GGA-PBEsol gives Hf2Au [I4/mmm] a basal-plane resistivity due to electron-phonon scattering at 300 K of 27.20 μΩ-cm, a ρc (phonon-limited, 300 K) of 27.62 μΩ-cm, a total EPC strength λ of 0.323 and an electron mean free path λ (300 K) of 8.447 nm. GGA-PBEsol gives PbMgSe2 [R-3m] (in the unit cell of PbCdSe2) a shear modulus (VRH average) of 27.59 GPa, an aggregate Young's modulus Y (VRH) of 69.99 GPa, a C11 of 81.19 GPa, a C12 of 31.45 GPa and a C13 of 36.17 GPa. r²SCAN predicts that GaBP2 [P3m1] has a C13 of 36.50 GPa, a C33 of 320.8 GPa, a C44 of 67.97 GPa, a VRH Poisson's ratio of 0.196, a hardness (Vickers, empirical estimate) of 12.72 GPa and an isotropic aggregate VP of 7.711 km s⁻¹. PBEsol on HSE06 bands + spin-orbit coupling predicts that wurtzite zinc monoxide [P63mc] (+2.4% isotropic strain within the (0001) plane) has a spherically averaged electron mobility μn (300 K) of 298.9 cm² V⁻¹ s⁻¹, a μn (∥ strain plane, avg., 300 K) of 335.3 cm² V⁻¹ s⁻¹ and a mobility of electrons along the normal to the strained plane at T = 300 K of 226.0 cm² V⁻¹ s⁻¹. Experimentally, unstrained ZnO (adamantine, P63mc) has an electron mobility of 200 cm²/(V s) (300 K, Hall mobility). GGA-PBEsol gives TiSiC2 [P3m1] (-1% strain applied along the [0001] axis) a volume of 11.5 Å^3/atom. GGA-PBEsol predicts that CaMg2SbAs [P3m1] (superlattice with a 1 + 1 repeat) has a computed electronic band gap of 0.92 eV. GGA-PBEsol gives rock-salt lead monoselenide [Fm-3m] (remark: without LO-TO splitting) a highest Γ-point phonon frequency of 51 cm⁻¹. Experiment gives it a zone-centre TO phonon of 5.5 meV (rock-salt). GGA-PBEsol gives CaMg2Sb2 [P-3m1] (remark: without LO-TO splitting) a highest Γ-point phonon frequency of 244 cm⁻¹.